With ωB97X-D3(BJ), we obtain for gas-phase ligand exchange between Hf(CH3)2F2 and Al(CH3)3 to form Hf(CH3)3F and Al(CH3)2F a newly formed Hf–C bond distance in product 1 of 2.21 Å, a Mayer bond order (MBO) of the newly formed Hf–C bond in the first product of 1.00, a Hirshfeld partial charge on the Hf atom of the first product of 0.84 e, a new Al–F bond length in the second product of 1.67 Å, an Al-F Mayer BO (bond formed, product 2) of 1.06 and a charge on the aluminum centre in the second product by Hirshfeld partitioning of 0.65 e.
Calculations on the gas-phase reaction Hf(CH3)2Cp2 + SiH3OSiOSiH3 → Hf(Si(CH3)(OSiH3)2)(CH3)Cp2 (second reactant: a molecular model of a twofold Si, which is a silylene; surface modeled: silica) with ωB97X-D3(BJ) yield a reacting Hf-C bond length in reactant 1 of 2.25 Å, a Mayer's bond order for the reacting hafnium-carbon bond in the first-listed reactant of 1.07 and a Hirshfeld atomic charge on hafnium in reactant 1 of 0.53 e.